Crystal	Space group	System	Method	Lowest optical phonon at the zone centre (negative if imaginary) [cm⁻¹]	Mean lattice thermal conductivity at 300 K [W/(m K)]	Lattice thermal conductivity across the c axis at 300 K [W/(m K)]	Lattice thermal conductivity along the c axis at 300 K [W/(m K)]	Mean lattice thermal conductivity at 300 K with a single isotope of each element [W/(m K)]
HfZrSi₂O₈	#82	-1.2% equibiaxial strain in (001)	GGA-PBEsol	170.6	13.86	15.76	10.07	14.00